When magnesium orthogermanate [Imma, No. 74] (-1% axial strain in the [001] direction) is calculated with DFT-HSE06, the longest distance from Mg to its first shell of neighbours is 2.123 Å and the mean transverse strain is 0.264 %.

We ran HSEsol on CaNi3B [P4mm, No. 99] (at the lattice parameters of CaPt3B) (remark: doubtful: a control may not isolate what it is meant to, or may not be quite as described) and found that its lowest optical phonon at the zone centre (negative if imaginary) is 116.6 cm⁻¹.

We ran rVV10 on SNF [P-421c, No. 114] (at 4 GPa) and found that its lowest optical phonon at the zone centre (negative if imaginary) is 66.12 cm⁻¹.

We ran r2SCAN+D4 on Hg2Cd3S4Se [R3m, No. 160] and found that its energy of formation is -0.60 eV per atom.

We ran HSE06+BSE on fluorite-type strontium dichloride [Fm-3m, No. 225] and found that its binding energy of the lowest direct exciton is 0.780 eV and its refractive index at 589 nm with excitons is 1.891. In the lab, it shows a refractive index of 1.65 (at 589 nm).

When Pd6CuAu2Zn3 [Cmmm, No. 65] is calculated with DFT-r2SCAN, the density of states within about 0.4 eV of the Fermi level is 0.260 states/eV per atom, the shear modulus (Hill average) is 46.36 GPa, the Young's modulus (Hill average) is 127.0 GPa, the highest zone-centre vibration of the computed cell is 216.5 cm⁻¹, the energy of mixing from Pd2AuZn and Pd2CuZn in the P4/mmm structure is 13.76 meV/atom and the Poisson's ratio (Hill average) is 0.370.

We ran MACE-MPA-0 (machine-learned potential) on Li2MgCdAs2 [P-4m2, No. 115] and found that its shear modulus (Hill average) is 28.93 GPa, its Young's modulus (Hill average) is 73.57 GPa, its elastic constant C11 is 94.62 GPa, its elastic constant C12 is 31.24 GPa, its elastic constant C13 is 35.71 GPa and its elastic constant C33 is 88.22 GPa.

When Nb2Co3NiSi4 [C222, No. 21] is calculated with rMS-RPBEl, the volume is 12.7 Å³ per atom.